First-principles data

Formula & Case & Method & Remark & Result \\
\hline
0.25 ML O(hcp)/Ru(0001)-(2×2) & Cl atom (bonded to Zr) of intact adsorbed ZrCl4, coverage = 0.99/nm2 & RPBE ΔSCF on r²SCAN+rVV10 geometries & its lab check passed, but had no case like this & binding energy of the Cl 2p3/2 photoemission line (zero at the Fermi level, calibrated using one measured line) 198.47 eV \\
a-HfO₂ (6.7 OH/nm²) & Cl atom (bonded to Hf of the surface; accepting an H bond from O) of reacted SOCl2 (split into ClO2S (with O from the slab, on Hf) and Cl (on Hf)), coverage = 0.84/nm2 & PBEsol ΔSCF on r²SCAN+rVV10 geometries & its lab check passed, but had no case like this; one small patch, and a learned potential made the glass; other products may be lower & Cl 2p3/2 BE (vs. E_vac of the adsorbate-free surface, one-point calibration to experiment) 202.03 eV \\
clean Si(100)-p(2×2) surface with asymmetric dimers & Cl atom (in CH3Cl2Si; bonded to Si; one of 2 alike) of reacted SiMeCl3 (split into CH3Cl2Si (on Si) and Cl (on Si)), coverage = 0.85/nm2 & HSE06 ΔSCF on r²SCAN+rVV10 geometries & its lab check passed, but had no case like this; other products may be lower & Cl 2p3/2 BE (vs. E_vac of the adsorbate-free surface, one-point calibration to experiment) 204.67 eV \\
amorphous SiO2 with 4.1 OH per nm² & Cl atom (in a molecule with no bond to the surface; bonded to 3 F) of intact adsorbed ClF3, coverage 0.69 per nm² & HSE06 ΔSCF on r²SCAN+rVV10 geometries & its lab check passed, but had no case like this; one small patch, and a learned potential made the glass; the surface is metastable, as it has a lower form; less sure, as electrons probably drifted into a level that the hole pulls down; a charge-transfer final state, so the main line may lie higher & Cl 2p3/2 BE (vs. E_vac of the adsorbate-free surface, one-point calibration to experiment) 211.77 eV \\
pristine (0001) facet of α-phase Al₂O₃ & Cl atom (bonded to Ta; Cl-Ta 2.44 Å) of intact adsorbed TaCl5, coverage = 0.73/nm2 & PBEsol ΔSCF on r²SCAN+rVV10 geometries & its lab check passed, but had no case like this & Cl 2p3/2 BE (vs. E_vac of the adsorbate-free surface, one-point calibration to experiment) 202.94 eV \\
Ir(111), with a quarter layer of O in fcc hollows (2×2) & Cl atom (in Cl5W; bonded to W; Cl-W 2.32 Å) of reacted WCl6 (split into Cl5W (on Ir and O) and Cl (on Ir)), coverage 0.98 per nm² & PBEsol ΔSCF on r²SCAN+rVV10 geometries & its lab check passed, but had no case like this; other products may be lower & binding energy of the Cl 2p3/2 photoemission line (zero at the Fermi level, calibrated using one measured line) 197.82 eV \\
adsorbate-free Cu(111) & Cl atom (bonded to Al, and to Cu of the surface; one of 2 alike) of intact adsorbed AlCl3, coverage = 1.14/nm2 & PBEsol ΔSCF on r²SCAN+rVV10 geometries & its lab check passed, but had no case like this & binding energy of the Cl 2p3/2 photoemission line (zero at the Fermi level, calibrated using one measured line) 198.54 eV \\
adsorbate-free Rh(111) & Cl atom (bonded to 3 Rh of the surface) of the adsorbed product of the step MoO2Cl2 → MoO2Cl* + Cl*, coverage = 1.01/nm2 & RPBE ΔSCF on r²SCAN+rVV10 geometries & its lab check passed, but had no case like this; the product may have lower forms & binding energy of the Cl 2p3/2 photoemission line (zero at the Fermi level, calibrated using one measured line) 198.59 eV \\
adsorbate-free Mo(110) & Cl atom (bonded to 3 Mo of the surface) of the adsorbed product of the step TaCl5 → TaCl4* + Cl*, coverage = 0.89/nm2 & PBEsol ΔSCF on r²SCAN+rVV10 geometries & its lab check passed, but had no case like this; the product may have lower forms & binding energy of the Cl 2p3/2 photoemission line (zero at the Fermi level, calibrated using one measured line) 199.38 eV \\
a-Si₃N₄ surface at coverages of 4.3 nm⁻² for NH₂ and 4.3 nm⁻² for NH & Cl atom (bonded to Zr; one of 4 alike) of intact adsorbed ZrCl4, coverage = 0.86/nm2 & PBEsol ΔSCF on r²SCAN+rVV10 geometries & its lab check passed, but had no case like this; one small patch, and a learned potential made the glass; the surface is metastable, as it has a lower form & Cl 2p3/2 BE (vs. E_vac of the adsorbate-free surface, one-point calibration to experiment) 202.35 eV \\